{"compound": "In4BP4Bi", "space_group": "Imm2, orthorhombic", "method": "HSE06", "density of states within about 0.2 eV of the Fermi energy [states/eV per atom]": 0.097}
{"compound": "Al3Sn", "space_group": "Pm-3m", "method": "LDA", "density of states within about 0.2 eV of the Fermi energy [states/eV per atom]": 0.406}
{"compound": "TiInSeS", "space_group": "R3m", "method": "HSE06", "density of states within about 0.2 eV of the Fermi energy [states/eV per atom]": 0.447, "average electron speed at the Fermi level [10⁵ m/s]": 4.891}
{"compound": "LaY2Cu", "space_group": "P4/mmm, tetragonal", "method": "PBEsol", "density of states within about 0.2 eV of the Fermi energy [states/eV per atom]": 1.383, "average electron speed at the Fermi level [10⁵ m/s]": 2.764, "Voigt–Reuss–Hill shear modulus [GPa]": 24.36, "Hill Young's modulus EH [GPa]": 62.12, "C11 [GPa]": 83.88, "C12 [GPa]": 30.65}
{"compound": "Co2NbSi2", "space_group": "I4/mmm, tetragonal", "system": "constrained to the Co2HfSi2 lattice", "method": "LDA", "density of states within about 0.2 eV of the Fermi energy [states/eV per atom]": 0.658}
{"compound": "Lu2RuNi3", "space_group": "R-3m, rhombohedral", "system": "-2.4% (10-10) biaxial strain", "method": "WC", "density of states within about 0.2 eV of the Fermi energy [states/eV per atom]": 0.898, "strain-induced change in total energy [meV per atom]": 13.68, "mean in-plane normal stress in the tension-positive convention [GPa]": -6.932}
{"compound": "HfSi2", "space_group": "P6222, hexagonal", "method": "optB88-vdW", "density of states within about 0.2 eV of the Fermi energy [states/eV per atom]": 0.367}
{"compound": "BaCdAl", "space_group": "I4/mmm, tetragonal", "method": "PBEsol", "density of states within about 0.2 eV of the Fermi energy [states/eV per atom]": 0.620, "Voigt–Reuss–Hill shear modulus [GPa]": 16.90, "Hill Young's modulus EH [GPa]": 41.38, "C11 [GPa]": 62.18, "C12 [GPa]": 2.61, "C13 [GPa]": 17.38}
{"compound": "Ta3Ni", "space_group": "P4/mmm", "method": "PBEsol", "remark": "doubtful", "density of states within about 0.2 eV of the Fermi energy [states/eV per atom]": 0.960, "average electron speed at the Fermi level [10⁵ m/s]": 2.898}
{"compound": "Fe2Co3Ge", "space_group": "P-3m1, trigonal", "method": "r²SCAN", "density of states within about 0.2 eV of the Fermi energy [states/eV per atom]": 0.212, "spin polarisation in the vicinity of the Fermi level [%]": 39.39, "max. atomic spin moment ms [Bohr magnetons]": 3.152}
{"compound": "ordered Hf0.5Zr1.5Pd", "space_group": "P4mm, tetragonal", "method": "HSE06", "density of states within about 0.2 eV of the Fermi energy [states/eV per atom]": 0.525}
{"compound": "NbPdPt", "space_group": "I4mm, tetragonal", "method": "WC", "density of states within about 0.2 eV of the Fermi energy [states/eV per atom]": 0.550, "average electron speed at the Fermi level [10⁵ m/s]": 4.013}
{"compound": "Ta3Mo3Sb2", "space_group": "R32, rhombohedral", "system": "constrained to the V3Mo3Sb2 lattice", "method": "PBEsol", "density of states within about 0.2 eV of the Fermi energy [states/eV per atom]": 0.462}
{"compound": "CaPd2PAs", "space_group": "I4mm, tetragonal", "method": "r²SCAN-L", "density of states within about 0.2 eV of the Fermi energy [states/eV per atom]": 0.402}
{"compound": "HfTi3Zr4N2", "space_group": "Fmmm, orthorhombic", "method": "LDA", "density of states within about 0.2 eV of the Fermi energy [states/eV per atom]": 0.968}
{"compound": "La2Al3Sn", "space_group": "Pmm2, orthorhombic", "method": "HISS", "density of states within about 0.2 eV of the Fermi energy [states/eV per atom]": 0.320}
{"compound": "PtCu2", "space_group": "C2/m, monoclinic", "method": "optB88-vdW", "density of states within about 0.2 eV of the Fermi energy [states/eV per atom]": 0.452}
{"compound": "CdAlB4", "space_group": "P6/mmm, hexagonal", "method": "HSE06", "density of states within about 0.2 eV of the Fermi energy [states/eV per atom]": 0.129}
{"compound": "Zr4C3O", "space_group": "Cmmm, orthorhombic", "system": "constrained to the Ti4C3O lattice", "method": "r²SCAN+rVV10", "density of states within about 0.2 eV of the Fermi energy [states/eV per atom]": 0.193}
{"compound": "AgZr3", "space_group": "I4/mmm, tetragonal", "method": "HISS", "density of states within about 0.2 eV of the Fermi energy [states/eV per atom]": 0.985, "average electron speed at the Fermi level [10⁵ m/s]": 3.205}
{"compound": "Ir5CuAl4", "space_group": "P4/mmm", "system": "on the lattice of Ni5CuAl4", "method": "PBEsol", "density of states within about 0.2 eV of the Fermi energy [states/eV per atom]": 0.241}
{"compound": "Ta3VC2Si2", "space_group": "Pm, monoclinic", "method": "LDA (VWN)", "remark": "doubtful: the average over energy may be far from the value at the Fermi level itself, and can even change the other way", "density of states within about 0.2 eV of the Fermi energy [states/eV per atom]": 0.497}
{"compound": "Mg2LiAg", "space_group": "Fm-3m", "system": "on the lattice of Mg2PtAg", "method": "BLYP", "density of states within about 0.2 eV of the Fermi energy [states/eV per atom]": 0.337, "average electron speed at the Fermi level [10⁵ m/s]": 10.24}
{"compound": "W2AlNi", "space_group": "Pmm2, orthorhombic", "method": "optB88-vdW", "density of states within about 0.2 eV of the Fermi energy [states/eV per atom]": 0.912, "average electron speed at the Fermi level [10⁵ m/s]": 2.651}